DFT results

With r2SCAN, we obtain for RbBa2(N3)5 (P2/c) a field gradient Vzz (Rb) of -3.96 ×10²¹ V/m², a field gradient's asymmetry (Rb) of 0.06, a quadrupole coupling size (Rb) of 12.8 MHz, a highest NQR line (Rb) of 6.40 MHz, a field gradient Vzz (Ba) of 3.23 ×10²¹ V/m² and a field gradient's asymmetry (Ba) of 1.

Calculations on Ta4MnBa3O15 (P4/mbm) with r2SCAN+U yield a field gradient Vzz (Mn) of 2.59 ×10²¹ V/m², a field gradient's asymmetry (Mn) of 0.05, a quadrupole coupling size (Mn) of 20.7 MHz, a highest NQR line (Mn) of 6.20 MHz, a field gradient Vzz (Ta) of 6.19 ×10²¹ V/m² and a field gradient's asymmetry (Ta) of 0.49.

Calculations on InAu6Y (C2/m) with r2SCAN yield a field gradient Vzz (Y) of -3.43 ×10²¹ V/m², a field gradient's asymmetry (Y) of 0.54, a field gradient Vzz (In) of -5.96 ×10²¹ V/m², a field gradient's asymmetry (In) of 0.02, a quadrupole coupling size (In) of 111 MHz and a highest NQR line (In) of 18.5 MHz.

With r2SCAN, we obtain for AgZnSn (C2/m) a field gradient Vzz (Sn) of 5.85 ×10²¹ V/m² and a field gradient's asymmetry (Sn) of 0.41.